{"formula": "Al/Nb-substituted BaTiO₃ in the perovskite structure (1 Ti-site Al and 1 Ti-site Nb per 8 f.u.)", "case": "lowest in energy of the arrangements tried, relaxed to σ_ij = 0, Cm space group", "xc": "r2SCAN+rVV10", "remark": "not checked against measurements", "normalised weight w_O at the valence band edge": 0.99, "titanium character of the conduction-band-edge states": 0.69, "niobium character of the conduction-band-edge states": 0.21, "oxygen character of the conduction-band-edge states": 0.09}